Calculated properties

When H diffusion along the Σ11 (113)[1-10] symmetric tilt grain boundary in fcc Au is calculated with PBEsol (remark: the same calculation in r2SCAN missed its lab check), the segregation energy from its most stable site in bulk Au (negative if bound) is -0.23 eV.